Computed values

We ran r2SCAN on an ordered alloy with Be on 1 of 16 Ge sites in Ge [Fd-3m] (neutral Ge15Be cell of symmetry R3m) (remark: good to about 1 Å³) and found that its (V<sub>alloy</sub> − V<sub>host</sub>) per Be atom is -12.0 Å³.

We ran r²SCAN+rVV10 on Si_db (back-bonded to two Si and one O) in the vicinity of the interface of HfO<sub>2</sub>/SiO<sub>2</sub> on a Si(001) substrate (model no. 2) (0.5 Å into the Si from interface 1, the upper (001) face of Si against SiO2, total charge 0, reaction: Si• + HF → Si-F + H) (remark: one path at one site in one model; the released atom ends up bonded, not free; the reactants have a lower arrangement; not checked against measurements) and found that its barrier for the forward reaction is 0.89 eV and its energy of reaction (final minus initial state) is -2.11 eV.

When a stack of two WSSe monolayers with opposing dipoles (S-W-Se/Se-W-S) in the AbA BcB arrangement (biaxial strain ε = -2%, site order: bottom to top, uppercase = anion) is calculated with optB86b-vdW (remark: not checked against measurements), the change in electrostatic potential from the bottom vacuum to the top vacuum is -28.9 mV, the interlayer shear mode (SM) frequency for rigid layers is 14.5 cm^-1, the rigid-layer compressional mode frequency is 26.2 cm^-1, the splitting between the two highest valence bands at K is 38 meV and the site-averaged interlayer electrostatic potential difference φ<sub>upper</sub> − φ<sub>lower</sub> is -26.5 mV.

We ran PBEsol on the band of the Hf-O stretch of OH bonded to Hf (the higher in wavenumber of 2 such; one mode per cell) at the reacting site before the step Hf-O-H* + SiMe3(NMe2) → Hf-O-SiMe3* + HNMe2 (earlier: HfCl4 binds at O-H and loses Cl as HCl, then H2O replaces the grafted group's Cl with OH, releasing HCl (three times)) on (101) surface of α-cristobalite SiO<sub>2</sub> with 4.9 Q³ silanols/nm² (slab model with a cell area of 1.6 nm²) and found that its average bond length for the stretching mode is 1.918 Å.